Relaxed structures from a DFT study of the aqueous cleavage of the Si-O bond of SiF3-OSi(OH)3 (a cluster model of SiO2) by OH⁻; no further explicit waters

They can include metastable forms and fragments. Learned potentials proposed many of the starting structures.

The reactants' complex (3 F, 4 H, 5 O and 2 Si atoms, charge -1, singlet), relaxed in B3LYP-D4 in a continuum of water:
14
pbc="F F F"
O 1.462 -1.66 1.364
Si -0.014 -1.062 0.927
O -0.506 0.098 1.857
O -0.977 -2.404 0.803
O 0.158 -0.543 -0.668
Si 0.449 0.548 -1.757
F 1.214 -0.084 -3.001
F -0.867 1.198 -2.364
F 1.367 1.744 -1.256
O -1.078 2.399 0.722
H 1.807 -2.415 0.864
H -0.844 1.527 1.169
H -1.913 -2.26 0.598
H -0.259 2.914 0.742

The products' complex (3 F, 4 H, 5 O and 2 Si atoms, charge -1, singlet), relaxed in B3LYP-D4 in a continuum of water:
14
pbc="F F F"
O -0.826 0.757 1.3
Si -0.508 1.426 -0.169
O -0.987 2.986 -0.296
O -1.408 0.702 -1.336
O 1.095 1.317 -0.378
Si 1.026 -2.239 0.135
F 1.573 -3.64 -0.44
F -0.345 -2.022 -0.697
F 0.489 -2.644 1.598
O 2.017 -1.053 0.074
H -1.752 0.618 1.551
H -0.55 3.649 0.258
H -1.333 -0.263 -1.402
H 1.51 0.407 -0.197

An intermediate (3 F, 4 H, 5 O and 2 Si atoms, charge -1, singlet), relaxed in B3LYP-D4 in a continuum of water:
14
pbc="F F F"
O 0.233 -0.485 -2.665
Si 0.358 -0.91 -1.088
O 1.904 -0.759 -0.57
O -0.016 -2.503 -1.019
O -0.636 -0.011 -0.179
Si -0.748 0.81 1.261
F 0.9 0.397 1.674
F -2.361 1.211 0.96
F -1.22 -0.062 2.571
O -0.376 2.428 1.389
H 0.33 0.45 -2.9
H 1.953 -0.369 0.325
H -0.876 -2.793 -1.358
H 0.554 2.596 1.598
